r2SCAN gives Sr2PtAs2 (C2/m) a magnetic moment of 0.00 μB per atom. HSEsol gives Li7NbO6 (P1) a magnetic moment of 0.00 μB per atom. r2SCAN gives La<sub>6</sub>Ga<sub>11</sub>TaO<sub>28</sub> (C2, no. 5) a magnetic moment of 0.00 μB per atom. r2SCAN+rVV10 predicts that silver fluoborate (Pnma, no. 62) has a magnetic moment of 0.00 μB per atom.